| formula | system | theory | remark | result |
|---|---|---|---|---|
| interstitial gallium near the interface between amorphous HfO2 and the underlying amorphous InGaZn4O7 | 1.0 Å into the amorphous InGaZn4O7 from interface 2, bonded to 5 O at charge +3, Fermi level at the VBM of amorphous InGaZn4O7, against α-Ga | HSE06 | one site in one model; includes a wider rearrangement of the stack; the defect moves or rebonds away from this site; not converged with the cell's size; a hybrid's energy for a metal is a doubtful reference; not checked against measurements | formation energy for a defect charge of +3 -9.76 eV |
| Ni(CH3CH(CH2)CH3)(tmeda)Cl adsorbed on Al-terminated NiAl(100) | tmeda: tetramethylethylenediamine | optB88-vdW//rev-vdW-DF2 | the same calculation in rev-vdW-DF2 missed its lab check; some starts fell apart, so it may be short-lived | formation energy with Ni(s), CH4(g), NH3(g), HCl(g) and H2(g) as reference species 5.96 eV |
| interstitial O near the interface of amorphous SiO2 on amorphous InGaZnO4 (model 2) | 6.3 Å into the amorphous InGaZnO4 from interface 2, bonded to 1 Ga + 1 In + 1 Zn at charge +2, bonded to 1 Ga + 1 In + 1 Zn at charge -2, Fermi level at the VBM of amorphous InGaZnO4, against O2 molecules | HSE06 | one site in one model; the defect moves or rebonds away from this site; its depth differs with its charge; not checked against measurements | formation energy for a defect charge of -1 3.19 eV |
| Rh(CH3)(CO)2_ads on rhodium (100) | - | optB88-vdW//rev-vdW-DF2 | the same calculation in rev-vdW-DF2 missed its lab check | E_form using solid Rh and CH4, H2O and H2 gases as references 2.36 eV |
| V_Si near the interface of Al2O3 on the 4H polytype of SiC, (0001) face | 3.3 Å into the 4H-SiC from interface 1, the Si face, (0001), of 4H-SiC against Al2O3, at a site bonded to 4 C, Fermi level at the VBM of 4H-SiC, against Si | r2SCAN | one site in one model; not checked against measurements | formation energy for a defect charge of -1 8.57 eV; formation energy for a defect charge of -2 10.42 eV; formation energy for a defect charge of -3 12.80 eV; formation energy for a defect charge of -4 15.70 eV |
| atomic H adsorbed on Si-terminated tetragonal WSi2(112) precovered with 4.8 CH3 per nm² | 1.24 nm² cell | r2SCAN+rVV10//rev-vdW-DF2 | the same calculation in rev-vdW-DF2 missed its lab check on clean surfaces | ΔE_form, H2(g) reference -0.44 eV; adsorption energy penalty vs. the clean surface (positive = weaker binding) 0.25 eV |
| interstitial oxygen near the interface of SiO2 with Si0.75Ge0.25(001) pseudomorphically strained to Si | 1.7 Å into the Si0.75Ge0.25 from interface 1, bonded to 3 Si at charge +2, bonded to 2 Si at charge 0, Fermi level at the VBM of Si0.75Ge0.25, against O2 molecules | HSE06 | one site in one model; not checked against measurements | formation energy for a defect charge of +2 -3.11 eV; formation energy for a defect charge of 0 -4.29 eV |
| SiHI2* on Co/Si-terminated CoSi(100) bearing 3.2 pre-adsorbed N,N′-dimethylacetamidinate (Me-amd) ligands per nm² | 1.56 nm² cell, Me-amd: N,N'-dimethylacetamidinate | r2SCAN+rVV10//rev-vdW-DF2 | the same calculation in rev-vdW-DF2 missed its lab check on clean surfaces; the layer has a lower arrangement that the search missed; the slab's lower magnetic state isn't used | formation energy taking HI(g), SiH4(g) and H2(g) as reference states -2.67 eV |
| SiH3SiH2SiH2 surface species on the silicon termination of C54-TiSi2(111) with CH3CH(CH3)O preadsorbed at an areal density of 4.4 nm⁻² | lateral cell area: 1.36 nm² | r2SCAN+rVV10//rev-vdW-DF2 | the same calculation in rev-vdW-DF2 missed its lab check on clean surfaces; the surface itself rearranges; the layer rearranges into a higher form than its reference, and a lower one may exist; the layer has a lower arrangement that the search missed; the search may have missed a lower arrangement of the layer | formation energy referenced to gas-phase SiH4 and H2 0.67 eV; adsorption energy penalty vs. the clean surface (positive = weaker binding) 1.47 eV |
| OH adsorbed on Mo(110) precovered with 5.3 I per nm² | 1.12 nm² cell | RPBE//rev-vdW-DF2 | the same calculation in rev-vdW-DF2 missed its lab check on clean surfaces; the layer rearranges into a higher form than its reference, and a lower one may exist | formation energy referenced to gas-phase H2O and H2 -0.34 eV; adsorption energy penalty vs. the clean surface (positive = weaker binding) 0.54 eV |
| SiH3 adsorbed on Si-terminated CoSi2(111) precovered with 2.7 Me-amd per nm² | 1.49 nm² cell, Me-amd: N,N'-dimethylacetamidinate | r2SCAN+rVV10//rev-vdW-DF2 | the same calculation in rev-vdW-DF2 missed its lab check on clean surfaces; the layer has a lower arrangement that the search missed | formation energy referenced to gas-phase SiH4 and H2 -1.09 eV |
| hydrogen interstitial defect in amorphous Al-Sn-Zn oxide of metal composition Al:Sn:Zn = 1:2:4 | mean over sites, E_F = E_c, versus ½H2 | HSE06 (relaxed in HSE06) | a learned potential made the glass; not checked against measurements | energy of formation for charge state +1 -0.45 eV; E_f (q = -1, hydride only at q = -1) 0.72 eV |